Q: What does PBEsol on HSE06 geometries give for the H_i–V_Ga complex in zinc-blende gallium(III) phosphide (charge -1, spin 1/2, about Cs symmetry, nucleus: P with 3 Ga at 2.32 to 2.34 Å, 3.67 Å from the atom with the most spin, mean of 2 alike)?
A: The net spin on the atom (in its Voronoi cell) is 0.062 electrons.

Q: What does PBEsol on HSE06 geometries give for an Ag_Hf center in baddeleyite-type hafnia (charge 0, spin 1/2, about C1 symmetry, nucleus: Ag with 4 O at 1.94 to 2.01 Å, part of the defect, 3.0 Å from the atom with the most spin)?
A: The net spin on the atom (in its Voronoi cell) is 0.009 electrons.

Q: What does hybrid DFT (HSE06) give for the V_O–Ti_Hf complex in hafnon (hafnium orthosilicate) (charge -2, spin 1, about Cs symmetry, nucleus: Hf with 7 O at 2.07 to 2.27 Å, 3.28 Å from the atom with the most spin)?
A: The net spin on the atom (in its Voronoi cell) is 0.069 electrons, the net s spin on the atom (in its PAW sphere) is 0.001 electrons, the net p spin on the atom (in its PAW sphere) is 0.002 electrons and the net d spin on the atom (in its PAW sphere) is 0.048 electrons.

Q: What does DD-PBE0 on HSE06 geometries give for the Cr_i–Zn_Si complex in diamond cubic silicon (charge -1, spin 5/2, about C3v symmetry, nucleus: Si with 4 Si at 2.32 to 2.36 Å, 4.83 Å from the atom with the most spin, mean of 3 alike)?
A: The net spin on the atom (in its Voronoi cell) is 0.025 electrons.